Q: What does PBEsol give for monoclinic Lu4SO5 (C2)?
A: The transverse elastic wave velocity in the polycrystal is 2.222 km s⁻¹ and the θ_D from elastic constants is 301.3 K.

Q: What does MACE-MPA-0 (machine-learned potential) give for monoclinic Na4TiSnO6 (C2)?
A: The transverse elastic wave velocity in the polycrystal is 3.602 km s⁻¹ and the θ_D from elastic constants is 518.5 K.